DFT results

## zinc-blende AlAs (F-43m), Ti on Al's site
HSE06 results
r$_{min}$(Ti–As), charge state q = +1: 2.47 angstrom
off-center displacement of Ti (charge state +1): 0.08 angstrom
r$_{min}$(Ti–As), charge state q = -1: 2.53 angstrom
off-center displacement of Ti (charge state -1): 0.01 angstrom

## In3AlAs4 (P-43m), Ti on In's site, an ordered alloy
r2SCAN+rVV10 results
r$_{min}$(Ti–As), charge state q = +1: 2.49 angstrom
off-center displacement of Ti (charge state +1): 0.01 angstrom
r$_{min}$(Ti–As), charge state q = 0: 2.53 angstrom
off-center displacement of Ti (charge state 0): 0.01 angstrom

## zinc-blende InAs (F-43m), interstitial Ti
r2SCAN+rVV10 results
r$_{min}$(Ti–As), charge state q = +3: 2.55 angstrom
r$_{min}$(Ti–As), charge state q = +2: 2.56 angstrom